DFT results

We ran r²SCAN on the lithium thallium zirconium fluoride LiTlZrF6 (P312, no. 149) (+3% isotropic strain within the (0001) plane) and found that its perpendicular strain ε⊥ along the (0001) normal is -3.284 %.
We ran r2SCAN+D3(BJ) on the lanthanum bromide LaBr2 (R3m, no. 160) (+1.2% isotropic strain within the (0001) plane) and found that its perpendicular strain ε⊥ along the (0001) normal is -0.858 %.
We ran r²SCAN on SrHOI (P6_3mc, no. 186) (-2% isotropic strain within the (0001) plane) and found that its perpendicular strain ε⊥ along the (0001) normal is 1.032 %.
We ran r²SCAN on the tantalum niobium sulfide TaNb5S6 (P-31m, no. 162) (+1% isotropic strain within the (0001) plane) and found that its perpendicular strain ε⊥ along the (0001) normal is -0.756 %.
When the hafnium titanium sulfide Hf2TiS6 (P-3m1, no. 164) (+1% isotropic strain within the (0001) plane) is calculated with HSE06+D3, the perpendicular strain ε⊥ along the (0001) normal is -0.310 %.
We ran r²SCAN on the Hf-Mn-Ga compound Hf2Mn3Ga (R-3m, no. 166) (+1% isotropic strain within the (0001) plane) and found that its perpendicular strain ε⊥ along the (0001) normal is -0.757 %.
We ran HSE on Zn6S3Se2Te (P3m1, no. 156) (+1.5% isotropic strain within the (0001) plane) and found that its perpendicular strain ε⊥ along the (0001) normal is -0.865 %.
When Ti3Mo2Si2C7 (R3m, no. 160) (-0.75% isotropic strain within the (0001) plane) is calculated with r²SCAN, the perpendicular strain ε⊥ along the (0001) normal is 0.631 %.
When GeC (R-3m, no. 166) (-1% isotropic strain within the (0001) plane) is calculated with r²SCAN, the perpendicular strain ε⊥ along the (0001) normal is 0.154 %.
When the strontium magnesium zinc germanide SrMgZn2Ge2 (P-3m1, no. 164) (-1.6% isotropic strain within the (0001) plane) is calculated with r²SCAN, the perpendicular strain ε⊥ along the (0001) normal is 1.294 %.
We ran r2SCAN+D3(BJ) on 2H-WS2 (-2% isotropic strain within the (0001) plane) and found that its perpendicular strain ε⊥ along the (0001) normal is 0.748 %.
When YbHgSn (P63mc) (-2% biaxial strain in the (0001) plane) is calculated with r²SCAN, the perpendicular strain ε⊥ along the (0001) normal is 1.891 %.
When the Rh-Pt-Ni-Al compound RhPtNiAl3 (P3m1, no. 156) (-3% isotropic strain within the (0001) plane) is calculated with r²SCAN, the perpendicular strain ε⊥ along the (0001) normal is 2.632 %.
We ran GGA-PBEsol on the titanium gallium boride TiGaB (P-6m2, no. 187) (-0.5% isotropic strain within the (0001) plane) and found that its perpendicular strain ε⊥ along the (0001) normal is 0.305 %.
We ran HSE on GaAl3BAs5 (R3m, no. 160) (-0.75% isotropic strain within the (0001) plane) and found that its perpendicular strain ε⊥ along the (0001) normal is 0.340 %.
When the Hf-V-Rh compound HfV2Rh9 (P-3m1, no. 164) (+1.6% isotropic strain within the (0001) plane) is calculated with r²SCAN, the perpendicular strain ε⊥ along the (0001) normal is -0.844 %.
We ran r²SCAN on Sb3Se2 (R-3m, no. 166) (-1.2% isotropic strain within the (0001) plane) and found that its perpendicular strain ε⊥ along the (0001) normal is 1.530 %.
We ran r²SCAN on InGa3P3Sb (R3m, no. 160) (+1% isotropic strain within the (0001) plane) and found that its perpendicular strain ε⊥ along the (0001) normal is -0.446 %.
We ran GGA-PBEsol on the cesium neodymium sulfide CsNdS2 (P6_3/mmc, no. 194) (+3% isotropic strain within the (0001) plane) and found that its perpendicular strain ε⊥ along the (0001) normal is -2.006 %.
We ran r²SCAN on CdZn4Te5 (P3m1) (-1% biaxial strain in the (0001) plane) and found that its perpendicular strain ε⊥ along the (0001) normal is 0.550 %.
We ran r²SCAN on wurtzite MgSe (+1% isotropic strain within the (0001) plane) and found that its perpendicular strain ε⊥ along the (0001) normal is -0.917 %.
We ran r2SCAN+rVV10 on Sn3TeSe5 (R3, no. 146) (+1.5% isotropic strain within the (0001) plane) and found that its perpendicular strain ε⊥ along the (0001) normal is -1.603 %.
When WSTe (P-3m1, no. 164) (+1.6% isotropic strain within the (0001) plane) is calculated with r2SCAN+D3(BJ), the perpendicular strain ε⊥ along the (0001) normal is -0.652 %.
We ran r²SCAN on Ni3InSn2 (P6/mmm) (-3% biaxial strain in the (0001) plane) and found that its perpendicular strain ε⊥ along the (0001) normal is 1.726 %.